Computed values

| formula | case | theory | remark | O 1s binding energy shift in the initial-state approximation, relative to the O mean in the pristine film [eV] | initial-state O 1s core-level binding energy shift relative to the same atom in the defect-free structure [eV] |
|---|---|---|---|---|---|
| amorphous InGaZnO4 of low density (5.53 g/cm³) | O atom (bonded to 2 In and 1 Ga; 3.99 Å from the defect) at an O vacancy (charge +2; the missing O was bonded to 2 In and 2 Zn; nearest metals In at 2.0 Å, Zn at 2.5 Å, In at 2.6 Å, Zn at 3.1 Å and Zn at 3.3 Å) | r2SCAN meta-GGA | not checked against measurements; a learned potential made the glass; includes a lasting rearrangement of the glass; without the cell's charged background, about 0.2 eV higher per unit of positive charge; with the core hole its sign may differ | 0.08 | -0.17 |
| amorphous 1:2:1 indium-gallium-zinc oxide | O atom (bonded to 2 Ga and 1 Zn; 4.00 Å from the defect) at an O vacancy (charge 0; the missing O was bonded to 3 Ga; nearest metals Ga at 1.6 Å, Ga at 1.8 Å, Ga at 2.4 Å, Zn at 2.7 Å and Ga at 3.5 Å) | r2SCAN meta-GGA | not checked against measurements; a learned potential made the glass; with the core hole its sign may differ | 0.20 | 0.14 |